At the PBEsol level, a film, in (11-20) orientation, of CaAuAs (about 11 Å thick (on the ordered crystal's own axes), with Bi for the outermost As) shows a mean nearest-neighbour distance of 2.713 Å, a thickness t measured between outermost atomic centres of 9.980 Å and a minimum distance d_min from a substitution site to any atom in the rest of the slab of 2.686 Å. At the r2SCAN level, TiMo2Ga2 (100) in P4/mbm, tetragonal (10.0 Å film) shows a mean nearest-neighbour distance of 2.536 Å, a distance between the top and bottom atomic planes of the slab of 8.788 Å and a shortest nearest-neighbor distance of 2.474 Å. According to r2SCAN, InSn (110) in I41/amd, tetragonal (6.9 Å film) has a mean nearest-neighbour distance of 3.146 Å, a distance between the top and bottom atomic planes of the slab of 5.287 Å and a shortest nearest-neighbor distance of 3.084 Å. According to PBEsol, LaMnSi (100) in P4/nmm, tetragonal (8.0 Å film) has a mean nearest-neighbour distance of 2.472 Å, a distance between the top and bottom atomic planes of the slab of 6.042 Å and a shortest nearest-neighbor distance of 2.295 Å. At the HSE06 level, TlCl (001) in Fm-3m, cubic (12.7 Å film) shows a mean nearest-neighbour distance of 2.996 Å, a distance between the top and bottom atomic planes of the slab of 9.830 Å and a shortest nearest-neighbor distance of 2.991 Å. At the HSE06 level, the (110) face of ceria (CeO2) (9.5 Å film) shows a mean nearest-neighbour distance of 2.252 Å, a distance between the top and bottom atomic planes of the slab of 7.548 Å and a shortest nearest-neighbor distance of 2.189 Å. At the r2SCAN level, MgY2Sc (110) in P4mm, tetragonal (14.9 Å film) shows a mean nearest-neighbour distance of 3.160 Å, a distance between the top and bottom atomic planes of the slab of 12.88 Å and a shortest nearest-neighbor distance of 2.980 Å. At the HSE06 level, the (001) surface of NiTa2O6 in P42/mnm (4.5 Å film) shows a mean nearest-neighbour distance of 1.860 Å, a distance between the top and bottom atomic planes of the slab of 4.146 Å and a shortest nearest-neighbor distance of 1.800 Å. According to r2SCAN, Mg3Bi2 (0001) in R-3c, rhombohedral (8.6 Å film) has a mean nearest-neighbour distance of 2.905 Å, a distance between the top and bottom atomic planes of the slab of 6.545 Å and a shortest nearest-neighbor distance of 2.884 Å. At the r2SCAN level, ScZrZn2 (010) in Cmcm, orthorhombic (4.7 Å film) shows a mean nearest-neighbour distance of 2.733 Å, a distance between the top and bottom atomic planes of the slab of 3.110 Å and a shortest nearest-neighbor distance of 2.588 Å. At the PBEsol level, Au3Ag2Sn2 (100) in C2/m, monoclinic (9.9 Å film) shows a mean nearest-neighbour distance of 2.763 Å, a distance between the top and bottom atomic planes of the slab of 8.744 Å and a shortest nearest-neighbor distance of 2.725 Å. According to r2SCAN, Sc4ZrN4 (101) in I4/m, tetragonal (11.4 Å film) has a mean nearest-neighbour distance of 2.131 Å, a distance between the top and bottom atomic planes of the slab of 10.36 Å and a shortest nearest-neighbor distance of 2.038 Å. At the r2SCAN level, Y4Rh2Au (10-11) in R-3m, rhombohedral (4.1 Å film) shows a mean nearest-neighbour distance of 2.687 Å, a distance between the top and bottom atomic planes of the slab of 3.278 Å and a shortest nearest-neighbor distance of 2.627 Å. At the r2SCAN level, Sr2MnO3F (100) in P4/nmm, tetragonal (5.7 Å film) (remark: not the ground state) shows a mean nearest-neighbour distance of 2.119 Å, a distance between the top and bottom atomic planes of the slab of 4.058 Å and a shortest nearest-neighbor distance of 1.836 Å. According to r2SCAN, La2Rh2Zn (001) in C2/c, monoclinic (3.8 Å film) has a mean nearest-neighbour distance of 2.439 Å, a distance between the top and bottom atomic planes of the slab of 2.770 Å and a shortest nearest-neighbor distance of 2.421 Å. At the HSE06 level, Cd2HgZn2Se5 (11-20) in R3m, rhombohedral (8.3 Å film) shows a mean nearest-neighbour distance of 2.512 Å, a distance between the top and bottom atomic planes of the slab of 7.115 Å and a shortest nearest-neighbor distance of 2.397 Å. At the r2SCAN level, the (10-10) surface of Cu3Zn in P63/mmc (8.8 Å film) shows a mean nearest-neighbour distance of 2.511 Å, a distance between the top and bottom atomic planes of the slab of 7.374 Å and a shortest nearest-neighbor distance of 2.467 Å. According to r2SCAN, TaNi5 (100) in Cmmm, orthorhombic (3.6 Å film) has a mean nearest-neighbour distance of 2.384 Å, a distance between the top and bottom atomic planes of the slab of 1.703 Å and a shortest nearest-neighbor distance of 2.357 Å. At the PBEsol level, a film, in (010) orientation, of Ca2VO4 (about 14 Å thick (on the ordered crystal's own axes), with Sr for the outermost Ca) shows a mean nearest-neighbour distance of 2.028 Å, a thickness t measured between outermost atomic centres of 12.62 Å and a minimum distance d_min from a substitution site to any atom in the rest of the slab of 2.275 Å. According to r2SCAN, Mn2Fe3Co2 (110) in C2/m, monoclinic (3.8 Å film) has a mean nearest-neighbour distance of 2.341 Å, a distance between the top and bottom atomic planes of the slab of 2.909 Å and a shortest nearest-neighbor distance of 2.246 Å. According to r2SCAN, SrMg5Pd2 (010) in Immm, orthorhombic (8.2 Å film) has a mean nearest-neighbour distance of 2.751 Å, a distance between the top and bottom atomic planes of the slab of 6.987 Å and a shortest nearest-neighbor distance of 2.596 Å. According to HSE06+D3, a sheet of SbSeCl in P63mc (3 layers) has a mean nearest-neighbour distance of 2.790 Å, a thickness t measured between outermost atomic centres of 15.94 Å and an average interlayer distance d of 6.369 Å. At the r2SCAN level, LaSn (001) in Cmcm, orthorhombic (6.6 Å film) shows a mean nearest-neighbour distance of 3.131 Å, a distance between the top and bottom atomic planes of the slab of 4.600 Å and a shortest nearest-neighbor distance of 2.930 Å. At the PBEsol level, the (100) surface of In5N2P2Sb in I-4m2 (5.9 Å film) shows a mean nearest-neighbour distance of 2.334 Å, a distance between the top and bottom atomic planes of the slab of 5.194 Å and a shortest nearest-neighbor distance of 2.140 Å. At the PBEsol level, Np2NSb (11-20) in R-3m, rhombohedral (6.7 Å film) shows a mean nearest-neighbour distance of 2.469 Å, a distance between the top and bottom atomic planes of the slab of 5.178 Å and a shortest nearest-neighbor distance of 2.208 Å. According to PBEsol, CaAuBi2 (100) in I4/mmm, tetragonal (7.0 Å film) has a mean nearest-neighbour distance of 3.072 Å, a distance between the top and bottom atomic planes of the slab of 5.115 Å and a shortest nearest-neighbor distance of 2.907 Å. At the r2SCAN level, AgCu3Al3 (11-20) in R3m, rhombohedral (6.9 Å film) shows a mean nearest-neighbour distance of 2.551 Å, a distance between the top and bottom atomic planes of the slab of 5.776 Å and a shortest nearest-neighbor distance of 2.364 Å. According to r2SCAN, Ta2MoCo (110) in P4/mmm, tetragonal (4.5 Å film) has a mean nearest-neighbour distance of 2.468 Å, a distance between the top and bottom atomic planes of the slab of 2.101 Å and a shortest nearest-neighbor distance of 2.426 Å. According to r2SCAN, NbGeAs (100) in P4/nmm, tetragonal (8.9 Å film) has a mean nearest-neighbour distance of 2.625 Å, a distance between the top and bottom atomic planes of the slab of 7.474 Å and a shortest nearest-neighbor distance of 2.584 Å. According to r2SCAN, MgAg2Cu (100) in I4/mmm, tetragonal (4.0 Å film) has a mean nearest-neighbour distance of 2.653 Å, a distance between the top and bottom atomic planes of the slab of 2.752 Å and a shortest nearest-neighbor distance of 2.653 Å. At the HSE06 level, Ba2Y2O5 (010) in C2/m, monoclinic (4.3 Å film) shows a mean nearest-neighbour distance of 2.282 Å, a distance between the top and bottom atomic planes of the slab of 3.332 Å and a shortest nearest-neighbor distance of 2.151 Å. According to HSE06, Al2S3 (100) in C2/m, monoclinic (14.9 Å film) has a mean nearest-neighbour distance of 2.273 Å, a distance between the top and bottom atomic planes of the slab of 12.81 Å and a shortest nearest-neighbor distance of 2.215 Å.